Q: What does r2SCAN+rVV10 give for the etch step (*Si)2(*SiH)SiF + HF(g) + H2O(g) → (*Si)(*SiH)SiF2 + *SiH + H2O(g) (HF breaking the Si-Si back bond, with H2O as the proton's relay; doped with P; P in place of a subsurface Si, two bonds from the site) on Si(100)-(2×1), with one H on each dimer atom (1.18 nm² cell) (remark: for very heavy doping, and the dopant's effect is uncertain by about 0.1 eV; its k-points omit Γ, so the gap may be too wide)?
A: The theoretical electronic gap of the thin product slab (surface states included, no gas-phase products present) is 0.73 eV.

Q: What does RPBE ΔSCF on r2SCAN+rVV10 geometries give for a B atom (bonded to 3 H, and to N and 2 Ti of the surface) of intact adsorbed BH3 on bare TiN(100) surface (coverage 0.86 per nm²) (remark: its lab check passed, but had no case like this)?
A: The binding energy of the B 1s photoemission line (zero at the Fermi level, calibrated using one measured line) is 190.28 eV.

Task: estimate the ωB97M-V//r2SCAN+rVV10 result for the reaction GaCl3(g) → GaCl2* + Cl* (dissociative adsorption; GaCl2 goes to the As atom and Cl to the Ga atom) at two bonded surface atoms (bare Ga and bare As) on clean (2×2)-reconstructed GaAs(111)A surface (1.66 nm² cell) (remark: r2SCAN+rVV10 missed its lab check on barriers; other bonds change too).
Answer: ΔE‡_rev 0.74 eV

Task: estimate the TASK result for interstitial carbon near the 4H-SiC(0001)/Al₂O₃ interface (3.6 Å into the 4H-SiC from interface 2, the C face, (000-1), of 4H-SiC against Al2O3, bonded to 1 C + 3 Si at charge +2, bonded to 1 C + 3 Si at charge -2) (remark: one site in one model; not converged with the cell's size; the same calculation in HSE06 missed its lab check).
Answer: Fermi level above the 4H-SiC VBM at which charge states +2 and 0 have equal formation energy 0.79 eV and Fermi level above the 4H-SiC VBM at which charge states 0 and -1 have equal formation energy 1.70 eV

Task: estimate the LAK ΔSCF on r2SCAN geometries result for an In atom (neighbours O at 2.10, 2.12, 2.20 and 2.28 Å; H at 1.79 Å; nearest metal Ga at 3.15 Å; 1.79 Å from the defect) at an O vacancy holding one H (charge -1; as H on metal; the missing O was bonded to 2 In and 2 Zn; nearest metals Zn at 1.7 Å, In at 1.8 Å, Zn at 2.0 Å, In at 2.4 Å and In at 3.5 Å) in amorphous oxide with a metal composition of In:Ga:Zn = 2:1:3 (remark: not checked against measurements; a learned potential made the glass; it may ionize in a larger cell; metals trap two of the electrons, and in HSE06 such forms are almost never as stable as charge +1; without the cell's charged background, about 0.2 eV higher per unit of positive charge).
Answer: In 3d core-level shift (CLS) from the mean In binding energy in the pristine film -0.14 eV

Q: What does DFT (r2SCAN) give for an In atom (bonded to 6 O at 2.12 to 2.36 Å) (the higher in coupling of 2 such) in a-InGaO (In:Ga = 2:1) (defect-free, quenched sample 3) (remark: such values missed their lab check, which had only other elements; a learned potential made the glass)?
A: The ¹¹⁵In quadrupolar coupling constant C_Q is 181 MHz and the asymmetry ηQ of the quadrupole coupling tensor is 0.24.

Q: What does r2SCAN + transition-state theory with a kT/h prefactor give for a Ge DB (Si3≡Ge•) near the relaxed-Si₀.₇₅Ge₀.₂₅(001)/SiO₂ interface (0.5 Å into the Si0.75Ge0.25 from interface 2, total charge 0, reaction: Ge• + H2O → Ge-OH + H) (remark: one path at one site in one model; the released atom ends up bonded, not free; not checked against measurements)?
A: The log10 of the ZPE-corrected reverse rate constant in s⁻¹ at 125 °C is 5.3 and the log10 of the ZPE-corrected reverse rate constant in s⁻¹ at 400 °C is 8.7.

Q: What does ωB97X-D3(BJ) give for the transition state of the gas-phase protolysis Ni(Me-amd)2 + HCOOH → Ni(Me-amd)(HCOO) + HMe-amd (singlet path; HMe-amd: N,N'-dimethylacetamidine, Me-amd: N,N'-dimethylacetamidinate) (remark: spin-contaminated)?
A: The imaginary frequency ν‡ (absolute value) is 67 cm⁻¹, the Hirshfeld charge of the first reactant fragment is 0.33 e and the absolute value of the total spin population summed over the first reactant's atoms is 0.04.

Task: estimate the DFT (r2SCAN) result for an O atom (of a hydroxyl; neighbours Zn at 1.97 Å (which has 5 O), Zn at 2.16 Å (4 O), In at 2.22 Å (6 O); H at 0.984 Å; 0.98 Å from the defect) at interstitial H (charge +1; as a hydroxyl; nearest metals Zn at 2.4 Å, In at 2.5 Å, Zn at 2.5 Å, Ga at 2.6 Å and Zn at 2.7 Å) in amorphous In-Ga-Zn oxide (In:Ga:Zn = 3:2:1) (remark: such values missed their lab check; a learned potential made the glass).
Answer: ¹⁷O quadrupolar coupling constant C_Q -4.92 MHz and asymmetry ηQ of the quadrupole coupling tensor 0.76

Q: What does binary-encounter-Bethe (BEB) theory on G0W0 levels//ωB97X-D3(BJ) give for gaseous BH(OEt) (name: ethoxohydridoboron) (remark: not checked against measurements)?
A: The total cross section for ionization by electron impact at 8 eV is 0.000114 Å², the total cross section for ionization by electron impact at 10 eV is 0.247 Å², the total cross section for ionization by electron impact at 12 eV is 0.476 Å², the total cross section for ionization by electron impact at 15 eV is 1.19 Å², the total cross section for ionization by electron impact at 20 eV is 3.21 Å² and the total cross section for ionization by electron impact at 30 eV is 6.35 Å².

Q: What does ωB97M-V/SMD//B3LYP-D4 give for the aqueous oxidation of the Ge-Ge bond of GeH(OH)2-GeH3 (a cluster model of germanium) by H2O2 with NH3 (3 further explicit waters, etchant at 1 mol/L, its parts already together, multistep oxidation) (remark: this method missed its lab check; in ωB97M-V/SMD it lies below a neighboring minimum, so is no barrier from that side)?
A: The G(TS1) − G(separated reactants) for Ge–O bond formation with H transfer at 25 °C is 37.7 kJ/mol.

Task: estimate the LAK on r2SCAN geometries result for an H atom (neighbours Ga at 1.57 Å (which has 3 O), Ga at 1.85 Å (3 O); nearest O at 2.51 and 2.72 Å; H at 2.08 Å) at an O vacancy holding two H (charge 0; as two H on metals; the missing O was bonded to 2 Ga and 1 Zn; nearest metals Ga at 1.7 Å, Ga at 2.0 Å, Zn at 2.4 Å, Zn at 3.0 Å and Zn at 3.3 Å) in a-GaZnO (Ga:Zn = 1:1) (remark: such values missed their lab check, which had only other elements; a learned potential made the glass).
Answer: C_Q(²H) 0.105 MHz and asymmetry ηQ of the quadrupole coupling tensor 0.06

Task: estimate the optB88-vdW//rev-vdW-DF2 result for SiH₄ on Si-terminated Mo₃Si(110) with 8.9 Cl atoms per nm² preadsorbed (1.35 nm² cell) (remark: the same calculation in rev-vdW-DF2 missed its lab check on clean surfaces).
Answer: adsorption energy, with more negative values meaning stronger binding -0.20 eV

Q: What does rev-vdW-DF2 give for the band of the antisymmetric Ga-N stretch of N bonded to three Ga and Hf (the 3rd highest in wavenumber of 3 such; one mode per cell) at the reacting site after the step HfCl4 → HfCl3* + Cl* on bare GaN(10-10) (1.0 nm² cell) (remark: not checked against measurements; the product may have lower forms; less sure, as it couples to atoms that were held)?
A: The IR band intensity per simulation cell (electric field along the surface normal) is 5.7 km/mol.

Q: What does ωB97M-V/SMD//B3LYP-D4 give for the aqueous cleavage of the Si-O bond of SiF-O at a bridgehead of the cage Si(OSiH2O)3SiH (a cluster model of SiO2) by HF (3 further explicit waters, etchant at 1 mol/L, associative path) (remark: this method missed its lab check; the change with temperature is unreliable)?
A: The Gibbs free energy barrier at 80 °C (largest rise from the reactants or any preceding minimum) is 66.1 kJ/mol and the lg(k/s⁻¹) per bond from Eyring theory at 80 °C and c(etchant) = 1 mol/L is 3.1.

Q: What does hybrid DFT (HSE06) give for a Mg–S defect pair (Mg_Hf–S_O) in baddeleyite-type HfO₂ (charge +1, spin 1/2, on the O site with 3 Hf at a mean 2.08 Å, about C1 symmetry, nucleus: Hf with 7 O at 2.02 to 2.25 Å and 1 S at 3.15 Å, 3.15 Å from the atom with the most spin) (remark: this charge is never the stable one; the isotropic part lacks core polarization)?
A: The ¹⁷⁷Hf A-tensor eigenvalue of smallest magnitude is 10.9 MHz, the ¹⁷⁷Hf HFC principal value Aii (second largest in magnitude) is 11.2 MHz and the ¹⁷⁷Hf principal hyperfine coupling constant (largest in magnitude) is 15.0 MHz.